Computed values

According to r2SCAN, La₃AlGe [Pmc2₁, #26] has a total magnetic moment per atom of 0.00 μ_B/atom.
According to r²SCAN+rVV10, kesterite Cu₂ZnGeTe₄ has a total magnetic moment per atom of 0.00 μ_B/atom.
At the r2SCAN level, Ti₆ZnSb [Pm-3, #200] (remark: the magnetic order is undecided) shows a total magnetic moment per atom of 0.15 μ_B/atom.
According to r²SCAN+rVV10, Sc4HfN4 [I4/m] has a total magnetic moment per atom of 0.00 μ_B/atom.
According to r²SCAN+rVV10, tetragonal double perovskite Sr₂GaSbO₆ has a total magnetic moment per atom of 0.00 μ_B/atom.
According to r2SCAN, TiPt₇ [Fm-3m, #225] has a total magnetic moment per atom of 0.00 μ_B/atom.
At the r²SCAN+rVV10 level, CuHg2AlTe4 [I-42m] shows a total magnetic moment per atom of 0.00 μ_B/atom.
At the r²SCAN+rVV10 level, WTe₄O₅F₂₀ [P-1, #2] shows a total magnetic moment per atom of 0.00 μ_B/atom.
At the r2SCAN level, MnNb₃₁N₃₂ [Pm-3m, #221] shows a total magnetic moment per atom of 0.00 μ_B/atom.
At the PBEsol level, TaNbC2 [R-3m] shows a total magnetic moment per atom of 0.00 μ_B/atom.
At the r2SCAN level, Sc₅HfN₄ [C2/m, #12] shows a total magnetic moment per atom of 0.00 μ_B/atom.
At the r2SCAN level, Mg₂Pd₃Au [P2₁/m, #11] shows a total magnetic moment per atom of 0.00 μ_B/atom.
At the r2SCAN level, Bi₃Ta₁₃O₃₆ [P1, #1] shows a total magnetic moment per atom of 0.00 μ_B/atom.
According to r²SCANh, Ca₇PbTi₈Te₈O₄₈ [P312, #149] has a total magnetic moment per atom of 0.00 μ_B/atom.
According to r2SCAN, Fe2Pt3Al [P4/mmm] (remark: the magnetic order is undecided) has a total magnetic moment per atom of 0.00 μ_B/atom.
According to LDA, tsumoite (BiTe) has a total magnetic moment per atom of 0.00 μ_B/atom.
According to HSEsol, ZrGe₂O₆ [P-31m, #162] has a total magnetic moment per atom of 0.00 μ_B/atom.
At the r²SCAN+rVV10 level, Ba₂Sb₂O₇ [Imma, #74] shows a total magnetic moment per atom of 0.00 μ_B/atom.
At the r²SCAN+rVV10 level, LiN₃ [C2/m, #12] shows a total magnetic moment per atom of 0.00 μ_B/atom.
At the r2SCAN level, Mg₃Hf₂In₃ [P4/mmm, #123] shows a total magnetic moment per atom of 0.00 μ_B/atom.
According to r2SCAN, Mg₂ReIr₄B₂As [P4/mbm, #127] has a total magnetic moment per atom of 0.00 μ_B/atom.
According to r2SCAN, ScTi₄N₅ [C2/m, #12] has a total magnetic moment per atom of 0.00 μ_B/atom.
According to PBEsol, CaAg₈Zn₄ [I4/mmm, #139] has a total magnetic moment per atom of 0.00 μ_B/atom.
At the HSE06 level, NpTi₂O₆ [C2/m, #12] (remark: the magnetic order is undecided) shows a total magnetic moment per atom of 0.00 μ_B/atom.